r2SCAN predicts that CoNi₂Al₄ (space group R3̄m) has a unit-cell parameter a of 4.003 angstrom, a lattice parameter c of 19.40 angstrom, a ρ of 5.261 g/cm3, a mean nearest-neighbor separation of 2.425 angstrom and a shortest nearest-neighbor distance of 2.406 angstrom. WC gives a neutral vacancy on the N sublattice (VN) (next to 1 Al and 3 In) in In₄GaAlN₆ (space group P3) (36-atom simulation cell) a calculated largest energy gap near the Fermi level of 1.286 eV and a calculated electronic gap between occupied and empty levels of 0.000 eV. r2SCAN predicts that YAgAl (space group P-62m) has a density of states within about 0.2 eV of the Fermi energy of 0.569 states/eV per atom. r2SCAN+rVV10+SOC gives CaCu₂GeSe₄ (space group I4̄2m) an electron band mass of 0.17 mₑ. PBEsol predicts that Sb substituting for Ti (15-fold site) in Ti5Si3 (space group P63/mcm) (1 in 20) has a substitution energy E_sub of 2.4 eV. AM05 gives Rb₂TlBr₃ (space group Immm) (remark: doubtful) a harmonic average of the effective mass of holes over crystal directions of 1.164 mₑ. HSE06 predicts that ThNF (space group R3̄m) has a ΔH_f of -3.0 eV/atom. r2SCAN gives a neutral Ca self-interstitial (Caᵢ) in CaYPt₄In₂ (space group P6̄m2) (vs. pure elements, 32 atoms/cell) a formation energy E_f of 0.6 eV. r2SCAN gives a (0001) film of Li2NiO2 (about 10 Å thick, with Cu for the outermost Li) a magnetic moment per atom of 0.4 Bohr magnetons per atom. PET-OMAD-S (machine-learned potential) predicts that La8Al2Ge (space group C2/m) has a min. optical phonon freq. at Γ (imag. as negative) of 23.83 1/cm. PET-OMAD-S (machine-learned potential) predicts that a neutral vacancy on the Si sublattice (VSi) in MgTl₂SiTe₄ (space group I4̄2m) (vs. pure elements, 32 atoms/cell) has a formation energy E_f of 2.3 eV. PET-OMAD-S (machine-learned potential) gives a neutral vacancy on the Hg sublattice (VHg) in CdHgZn₂Se₄ (space group P4̄2m) (vs. pure elements, 32 atoms/cell) a formation energy E_f of 2.2 eV. r2SCAN predicts that SrAg₃Ga₂ (space group P6/mmm) has a unit-cell parameter a of 5.803 angstrom and a lattice parameter c of 4.291 angstrom. HSE06 predicts that YSc₅P₆ (space group C2/m) has a density of states within about 0.4 eV of the Fermi energy of 0.079 states/eV per atom. r2SCAN+SOC gives HfTiNbSn(110) (space group P4mm) (12.3-Å-thick slab) a density of states within about 0.2 eV of the Fermi energy of 0.926 states/eV per atom. PBEsol gives a N-on-Ge substitution (NGe) in Ba₄GeTeI₂ (space group P2/m) (1 of 4 replaced) a substitution energy E_sub of 0.3 eV. HSE06 predicts that neutral antisite La on the Ti sublattice (LaTi) in SrLaTi₂O₆ (space group I4̄2m) (40-atom simulation cell) has a density of states within about 0.4 eV of the Fermi energy of 0.167 states/eV per atom. HISS gives CrF₅ (space group C2/c) (remark: doubtful) a calculated largest energy gap near the Fermi level of 3.362 eV. r2SCAN gives a neutral Sb vacancy (site 2 of 6) in In3Ga4AsSb6 (space group P1) (28-atom cell, from the pure elements) a formation energy E_f of 2.5 eV. r2SCAN gives Nb substituting for K in KTaO3 (space group Pm-3m) (1 in 8) (remark: doubtful: the moment doesn't fit the electron count, so bands are partly filled on this k-mesh) a net magnetic moment of the simulation cell (spin only) of 0.977 μB and a highest spin magnetic moment among all atomic sites of 0.866 μB. r2SCAN predicts that the (11-20) surface of SrMgNiGa (space group R3m) (8.5 Å film) has a density of states within about 0.2 eV of the Fermi energy of 0.674 states/eV per atom. PBEsol predicts that Sc₄Pd₂AgIn(101̄0) (space group R3̄m) (4.1-Å-thick slab) has a work function φ of 3.4 eV. PBEsol gives V₃Mn₂Co(110) (space group P4/mmm) (8.1-Å-thick slab) a surface formation energy of 3.0 J/m². PET-MAD-S 1.6 (machine-learned potential) predicts that In₅Ga₂Sb₇ (space group F222) has a bulk modulus B_0 of 53 GPa.